First-principles data

## Nb2O5 (Pmmn), (010) surface, 12.8 Å film
DFT-LDA results
surface energy: 0.86 J/m²

## B1 YN
HSE06@PBE results
calculated band gap: 1.26 eV
measured: band gap 1.5 eV

## Sn2SSe (Pmn21, #31), Sn-site Al (next to 3 Se), 12.5% Al
rVV10 results
lattice constant a: 4.118 Å
lattice constant b: 11.60 Å
lattice constant c: 4.511 Å
mean distance from the doped site to its 3 nearest neighbours: 2.502 Å
change in volume per atom: -1.956 %

## 2H-WSSe, Se-site Br, 1 in 8
MACE-MPA-0+D3(BJ) (machine-learned potential) results
substitution energy: 0.55 eV

## Pt2GeSi (Pmma, #51)
DFT (PBE) results
density of states within about 0.2 eV of the Fermi level: 0.180 states/eV per atom

## (001) G-phase MnAl12 surface, 7.4 Å film
WC results
work function: 4.00 eV

## CaCu5-type YNi5
DFT (PBE) results
density of states within about 0.4 eV of the Fermi level: 1.102 states/eV per atom
spin polarisation near the Fermi level: -26.39 %
largest spin moment on one atom: 0.300 μB

## (001) C54-TiSi2 surface, 17.0 Å film
DFT (PBEsol) results
surface energy: 2.14 J/m²

## (110) rock-salt LiCl surface, 12.6 Å film
rSCAN results
ionization energy: 7.04 eV

## YAl2N3 (Cmc21), (110) surface, 15.0 Å film
DFT (PBEsol) results
ionization energy: 3.80 eV

## Ca2Ti2MnO8 (C2/m), (110) surface, 15.6 Å film
optB88-vdW results
largest spin moment on one atom: 2.679 μB

## (001) Ta3N5 surface (Cmcm, #63), 10.3 Å film
DFT (PBE) results
electron affinity: 3.59 eV

## Ga2TeSe (P63mc), sheet, 2 layers
PBE+D3 results
hole mass (harmonic mean over directions): 0.201 m_e

## (110) TiMoGe2Si2 surface (F222, #22), 4.2 Å film
DFT-LDA results
density of states within about 0.2 eV of the Fermi level: 0.552 states/eV per atom

## (100) Ge6Si surface (C2/m, #12), 16.3 Å film, hydrogen-capped
r2SCAN+rVV10 results
ionization energy: 4.59 eV

## InGa5Se4S2 (Cm, #8)
PET-OMat-S+D3(BJ) (machine-learned potential) results
remark: without LO-TO splitting
highest zone-center phonon: 317 cm⁻¹

## (111) L12 NbZn3 surface, 4.5 Å film
DFT (PBEsol) results
work function: 4.29 eV

## (001) orthorhombic InS surface, 5.9 Å film
DFT (PBEsol) results
electron affinity: 4.77 eV

## BaAl4 (I4/mmm, #139), neutral missing Al atom (4-fold site), 45-atom cell, Al-rich
PBE+D3(BJ) results
remark: doubtful: it includes the strain energy of another functional's geometry
formation energy: 1.40 eV

## (11-20) Pb5S3Se2 surface (R-3m, #166), 8.5 Å film
DFT (PBEsol) results
electron affinity: 3.50 eV

## PbSi2Ge3 (P3m1, #156), neutral Ge interstitial, 24-atom cell, from the pure elements
DFT (PBEsol) results
remark: doubtful: it includes the strain energy of another functional's geometry
formation energy: 0.45 eV

## (010) TiGeO4 surface (Cmmm, #65), 9.8 Å film
SevenNet-l3i5 (machine-learned potential) results
surface energy: 0.96 J/m²

## VOClBr (Imm2, #44)
PBE+D3(BJ) results
magnetic moment: 0.25 μB per atom

## B2AlP2Sb (P3m1, #156), Sb-site Si, 1 in 4
r2SCAN+D3(BJ) results
calculated widest gap near the Fermi level: 0.499 eV
calculated gap between filled and empty levels: 0.000 eV